When K4HgP2 [R-3m] is calculated with DFT (PBE), the crystal density is 2.71 g/cm³, the energy above the lowest-energy combination of other phases is -51 meV/atom and the E_coh is 1.91 eV per atom.
When BaP3 [No. 12] is calculated with hybrid DFT (HSE06), the calculated smallest valence-to-conduction band separation at the same k-point is 0.56 eV.
When RbCoGe2O6 [No. 193] (no spin) is calculated with r2SCAN+rVV10, the V/N is 14.0 Å³ per atom.
We ran DFT (r2SCAN) on CuHgO2 [I41/a] and found that its max. AM spin splitting is 0.29 eV, its mean altermagnetic band splitting is 0.083 eV and its energy by which the lowest altermagnetic ordering is favored over its best non-AM competitor is 10.9 meV per magnetic atom.